Computed values

When the loss of one O atom from adsorbed CH$_{2}$CH(CH$_{2}$)O to the Ir(111) surface, leaving CH$_{2}$CHCH$_{2}$* and O* is calculated with harmonic transition-state theory on rev-vdW-DF2 (remark: this method missed its lab check on barriers), the log10 of the forward rate constant in s⁻¹ (200 °C) is 2.0, the log10 of the forward rate constant in s⁻¹ (300 °C) is 4.0, the log10 of the forward rate constant in s⁻¹ (400 °C) is 5.4 and the log10 of the backward rate constant in s⁻¹ (300 °C, per site at unit coverages) is -0.7.